First-principles data

With r²SCAN on HSE06 geometries, we obtain for interstitial C in β-Si₃N₄ (charge +3, spin 1/2, about Cs symmetry, nucleus: N with 1 C at 1.43 Å and 3 Si at 1.86 to 1.89 Å, 1.43 Å from the atom with the most spin, mean of 2 alike) a CQ(¹⁴N) of 2.37 MHz and a spin-up minus spin-down electron count in the atom's Voronoi cell of 0.052 electrons.

Calculations on Al₂Pd (Fm3̄m) (cell and coordinates from the r²SCAN meta-GGA) with PBEsol + Boltzmann transport with a constant relaxation time (remark: the same calculation in r2SCAN missed its lab check on Hall coefficients for a constant mean free path) yield a normal Hall coefficient at 295 K (low field, negative for n-type conduction) of 0.754 ×10⁻¹⁰ m³/C.

Calculations on the band of the umbrella of CH3 bonded to N (mixed with the antisymmetric deformation of CH3 bonded to N; 2 modes per cell) at the reacting site before the step NMe2* + H* → HNMe2 (earlier: HNMe2 dissociates at a bond to H) on bare ruthenium (0001) substrate (cell covering 1.0 square nanometres) with PBEsol (remark: such values missed their lab check in r2SCAN+rVV10) yield a mean harmonic wavenumber weighted by IR intensity of 1383 cm⁻¹.

Calculations on an O vacancy in amorphous In-Ga oxide (In:Ga = 1:2) (180-atom sample no. 4) with HSE06 (relaxed in HSE06) (remark: a learned potential made the glass; not checked against measurements; the RPA puts such levels lower in energy; corrected for the glass's own relaxation) yield an EC − ε(+2/0) with each charge state at its lowest-energy site of -0.14 eV.

Calculations on a free-standing (100) film of 3 cation layers cut from polar orthorhombic (Pca21) HfO2 (polar axis c, bare) with one-shot HSE06 on r²SCAN+rVV10 orbitals and geometries (remark: not checked against measurements; it may have no barrier to the lower form; only metastable) yield a surface energy γ (mean of both faces) of 2.33 J/m2 and an energy difference E − Em (m: bulk monoclinic P21/c phase) of 1295.4 meV per cation.

With r²SCAN+rVV10//rev-vdW-DF2, we obtain for CH₃NH₂* → CH₃NH* + H* on Mo(111) (remark: not checked against measurements) a reaction energy at infinite separation of the adsorbed species of -0.80 eV.

Calculations on dissociative electron ionisation of an isolated CF₃CHO molecule into CF₃CO⁺, atomic hydrogen and 2 outgoing electrons (parent molecule: trifluoroacetaldehyde) with CCSD(T)//ωB97X-D3(BJ) yield a thermodynamic threshold energy at 0 K of 12.47 eV.

Calculations on the gas-phase dissociative ionization e⁻ + InCpMe → InCp⁺ + CH3 + 2 e⁻ with r²SCAN-D4//ωB97X-D3(BJ) (remark: not checked against measurements) yield a thermodynamic threshold energy at 0 K of 8.00 eV.

With r2SCAN, we obtain for the bcc Mo(110) / about 7 Å of melt-quenched MoO2 / hcp Ru(0001) junction (the lowest in energy of 3 small samples, listed from the bottom up, matched at 14:15 surface cells, strained by up to 1.4%, each crystal's close-packed rows turned from the last one's by 11°) (remark: a learned potential made the glass; the film has reacted with the leads) an average Bader charge of O atoms in the interlayer of -1.11 e and an average Bader charge of Mo atoms in the interlayer of 1.80 e.

With HSE06 + Boltzmann transport with a constant mean free path, we obtain for B2 RhAl (Pm-3m) (r2SCAN structure) (remark: the same calculation in r2SCAN missed its lab check; the mean Hall coefficient's sign depends on the scattering that is assumed) a normal Hall coefficient at 295 K (low field, negative for n-type conduction) of -2.28 ×10⁻¹⁰ m³/C.

With r2SCAN, we obtain for an O vacancy near the interface of monoclinic ZrO2(001) on amorphous SiO2 (4.9 Å into the amorphous SiO2 from interface 1, at a site bonded to 2 Si) (remark: one site in one model; shallow levels aren't counted) a most stable charge state for EF at the valence band maximum of monoclinic ZrO₂ of 2 e and a stable charge with the Fermi level at the CBM of monoclinic ZrO₂ of 0.00 e.

Calculations on a Zn atom (bonded to 4 O; 3.76 Å from the defect) at interstitial H (charge +1; as a hydroxyl; nearest metals Ga at 2.2 Å, Zn at 2.3 Å, Zn at 2.4 Å, In at 3.1 Å and Ga at 3.1 Å) in underdense amorphous InGaZnO₄ of density 4.75 g/cm³ with LAK on r²SCAN geometries (remark: such values missed their lab check; a learned potential made the glass; includes a lasting rearrangement of the glass) yield a C_Q(⁶⁷Zn) of 43.3 MHz.